Computed values

[DFT-r2SCAN] Ag2AsOF5 in Imm2: formation energy = -1.62 eV per atom
[r2SCAN+rVV10] C₁₄H₁₁Br₂N in P2₁: formation energy = -0.01 eV per atom
[r2SCAN+rVV10] PtBi₂Te in Pnma: formation energy = -0.17 eV per atom
[r2SCAN+rVV10] CsNa₂Sb in Pmmn: formation energy = -0.56 eV per atom
[DFT-r2SCAN] Sc₃RhN in Cmcm: formation energy = -1.22 eV per atom
[DFT-r2SCAN] ZrAu₃Zn₂ in P-3m1: formation energy = -0.39 eV per atom
[DFT-r2SCAN] Ti2Al in Pnma: formation energy = -0.34 eV per atom
[DFT-r2SCAN] Ba₂TlPb in P2₁/m: formation energy = -0.67 eV per atom
[DFT-r2SCAN] ThRhSn in P-62m: formation energy = -0.98 eV per atom
[r2SCAN+U+rVV10] SrCdMn₂Cl₈ in P2/m: formation energy = -1.82 eV per atom
[r2SCAN+rVV10] C₆H₁₄N₂O₂Si in P-1: formation energy = -0.22 eV per atom
[DFT-r2SCAN] Mn₂FeRuN₄ in P1: formation energy = -0.17 eV per atom
[DFT-r2SCAN] Ca₃Ni₈Cu in R3m: formation energy = -0.05 eV per atom
[DFT-r2SCAN] Ti₄Mn₃Fe in P4/mmm: formation energy = -0.15 eV per atom
[r2SCAN+rVV10] PaBr₂Cl in Imm2: formation energy = -1.77 eV per atom
[DFT-r2SCAN] KAc(CN2)2 in I422: formation energy = -0.82 eV per atom
[DFT-r2SCAN] V₂Mo in Fmmm: formation energy = -0.07 eV per atom
[r2SCAN+rVV10] Rb2GdTbTe4 in P-3m1: formation energy = -1.64 eV per atom
[DFT-r2SCAN] CoZnGa in Pmmm: formation energy = -0.14 eV per atom
[DFT-r2SCAN] RhAl₇ in Fm-3m: formation energy = -0.25 eV per atom
[DFT-r2SCAN] HfZrCuIn in P4mm: formation energy = -0.21 eV per atom
[DFT-r2SCAN] Pd3Au13 in Amm2: formation energy = -0.07 eV per atom
[r2SCAN+U] Fe₃V(PO₄)₄ in Pm: formation energy = -2.28 eV per atom
[r2SCAN+rVV10] Rb2TlPaI8 in P-1: formation energy = -1.19 eV per atom
[r2SCAN+rVV10] TiVSe2I2 in Imm2: formation energy = -1.06 eV per atom
[r2SCAN+rVV10] Fe₂VSe₄ in C2/m: formation energy = -0.56 eV per atom
[DFT-r2SCAN] CoGaIO₆ in P-31c: formation energy = -0.97 eV per atom
[DFT-r2SCAN] Al(IO₃)₃ in P6₃: formation energy = -0.86 eV per atom
[DFT-r2SCAN] BaHfIr in P4/nmm: formation energy = -0.60 eV per atom
[DFT-r2SCAN] FeIr2Al3 in P4/mmm: formation energy = -0.77 eV per atom
[r2SCAN+rVV10] Pd₂TiTe₃ in P2₁/m: formation energy = -0.55 eV per atom
[DFT-r2SCAN] V₅FeRu₆ in Cmmm: formation energy = -0.28 eV per atom